Simulation summary

r²SCAN+U predicts that CeCl6Fr2Rb [Fm-3m, cubic] has a VB1–VB2 splitting in the spin channel of the VBM of 2.45 eV and a separation of the valence-band edges of the two spin channels of 2.46 eV.

r²SCAN+rVV10 gives La4IrNSe2 [P2/m] a shortest La–N bond length of 2.55 Å, a shortest La–Ir bond length of 2.72 Å and a shortest La–Se bond length of 3.06 Å.

DFT (r2SCAN) predicts that La8Zn2Si [C2/m] (remark: metallic, and in good metals electrons carry most of the heat) has a B/G ratio of 2.75, a speed of longitudinal sound waves of 2.88 km/s, a transverse acoustic velocity of 1.42 km/s, an average sound speed v_avg of 1.60 km/s, a Debye temperature (Θ_D) of 152 K and an amorphous limit of the lattice thermal conductivity of 0.32 W/m-K.

r²SCAN+rVV10 predicts that Ag3CuRa2S8Sn2 [P1, triclinic] has a V/N of 25 Å³ per atom.